{"compound": "Ca3RhAg", "space_group": "Fmmm", "method": "DFT (r2SCAN)", "nearest neighbours (Ag–Ag) [Å]": 2.66, "nearest neighbours (Ca–Rh) [Å]": 2.86}
{"compound": "In2Ta2NbSe6", "space_group": "R32", "method": "DFT (r2SCAN)", "energy of formation [eV per atom]": -0.83}
{"compound": "palladium", "space_group": "R-3m", "method": "DFT (r2SCAN)", "interband ε2 (0.5 eV)": 105, "interband ε2 (0.75 eV)": 57, "interband ε2 (1 eV)": 42, "interband ε2 (1.25 eV)": 32, "interband ε2 (1.5 eV)": 27, "interband ε2 (2 eV)": 19}
{"compound": "BaDy2CoO5", "space_group": "Immm", "method": "r2SCAN+U", "nearest neighbours (Co–O) [Å]": 1.87, "nearest neighbours (Dy–O) [Å]": 2.24, "nearest neighbours (Ba–O) [Å]": 2.89}
{"compound": "PdCu3Au4", "space_group": "P4/mmm", "method": "DFT (r2SCAN)", "permittivity at 633 nm (ε1)": -11, "permittivity at 633 nm (ε2)": 11}
{"compound": "Ir2AuZn4", "space_group": "Cmmm", "method": "DFT (r2SCAN)", "energy of formation [eV per atom]": -0.28}
{"compound": "La2HfZrP4", "space_group": "P2/m", "method": "DFT (r2SCAN)", "plasma frequency [eV]": 4.49, "rms Fermi velocity [×10⁵ m/s]": 6.70, "resistivity times mean free path [×10⁻¹⁶ Ω m²]": 17.0, "lowest plasma frequency [eV]": 4.31, "highest plasma frequency [eV]": 4.61, "resistivity times mean free path along best axis [×10⁻¹⁶ Ω m²]": 16.2}
{"compound": "yttrium borate", "space_group": "Ama2", "method": "r2SCAN shifted to the HSE06 gap", "refractive index at 589 nm (along a)": 1.82, "refractive index at 589 nm (along b)": 1.73, "refractive index at 589 nm (along c)": 1.76}